Simulation summary

SrZn3 (Pmmn), Mg substituting for Zn (site 1 of 2), 16.7% Mg
functional: MS-B86bl
density of states within about 0.4 eV of the Fermi level: 0.502 states/eV per atom

ZnCuLa2Si2 (P-6m2, no. 187), Si_Cu^0, 24 atoms per supercell
functional: r2SCAN+SOC
density of states within about 0.4 eV of the Fermi level: 0.517 states/eV per atom